{"formula": "GaBP₂", "sg": "No. 115", "case": "point defect Fe_Ga, 1 in every 8 substituted", "xc": "PBE", "substitution energy [eV]": 0.38}
{"formula": "rock-salt ZrN", "sg": "No. 225", "case": "point defect B_N, 1 in every 16 substituted", "xc": "LDA", "remark": "doubtful: it includes the strain energy of another functional's geometry", "substitution energy [eV]": 3.14}
{"formula": "Ga3AlAs4", "sg": "Pm", "case": "Si substituting for Ga (site 1 of 3), 1 in 12", "xc": "MACE-MPA-0+D3(BJ) (machine-learned potential)", "substitution energy [eV]": 0.57}
{"formula": "Hf₂N₂S", "sg": "No. 194", "case": "point defect F_S, 1 in every 6 substituted", "xc": "SevenNet-l3i5 (machine-learned potential)", "substitution energy [eV]": -1.38}
{"formula": "Hf2GeSiTe2", "sg": "P-4m2", "case": "Ta substituting for Hf, 1 in 8", "xc": "PBEsol", "substitution energy [eV]": 1.32}
{"formula": "Mo₂WS₅Se", "sg": "No. 156", "case": "vanadium replacing W, 1 in every 4 substituted", "xc": "PET-OMat-S (machine-learned potential)", "remark": "doubtful: it includes the strain energy of another functional's geometry", "substitution energy [eV]": -0.30}
{"formula": "LaNbO4", "sg": "I41/a", "case": "Sr substituting for La, 1 in 4", "xc": "PBEsol", "remark": "doubtful: it includes the strain energy of another functional's geometry", "substitution energy [eV]": 3.71}
{"formula": "InGaTe₂", "sg": "No. 166", "case": "point defect Pb_In, 1 in every 13 substituted", "xc": "PBE", "remark": "doubtful: it includes the strain energy of another functional's geometry", "substitution energy [eV]": 0.04}
{"formula": "Zn₃Al₂S₆", "sg": "No. 146", "case": "point defect Cl_S (site 3 of 4), 1 in every 18 substituted", "xc": "MACE-MPA-0 (machine-learned potential)", "substitution energy [eV]": 0.00}
{"formula": "monoclinic KO₃Cl", "case": "point defect Se_Cl, 1 in every 8 substituted", "xc": "SevenNet-l3i5 (machine-learned potential)", "substitution energy [eV]": -1.73}
{"formula": "BN", "case": "point defect C_N in a sheet, 1 in every 16 substituted", "xc": "PBEsol", "substitution energy [eV]": 4.53}
{"formula": "Li4Zn4AsP3", "sg": "P-43m", "case": "Ag substituting for Zn, 1 in 8", "xc": "r2SCAN", "remark": "doubtful: it includes the strain energy of another functional's geometry", "substitution energy [eV]": 1.16}
{"formula": "B1 HfN", "case": "point defect S_N, 1 in every 16 substituted", "xc": "PBEsol", "substitution energy [eV]": 2.99}
{"formula": "Pb₃SnSeTe₃", "sg": "No. 123", "case": "point defect In_Pb (next to 1 Se and 5 Te), 1 in every 12 substituted", "xc": "r²SCAN+rVV10", "remark": "doubtful", "substitution energy [eV]": 0.26}
{"formula": "CaPbS₂", "sg": "No. 166", "case": "point defect Bi_S, 1 in every 14 substituted", "xc": "LDA", "remark": "doubtful: it includes the strain energy of another functional's geometry", "substitution energy [eV]": 3.72}
{"formula": "GaAs", "sg": "I-4m2", "case": "Sn substituting for As, under -3% of biaxial strain in the (001) plane, 1 in 16", "xc": "PBE+D3", "remark": "doubtful: it includes the strain energy of another functional's geometry", "substitution energy [eV]": 1.70}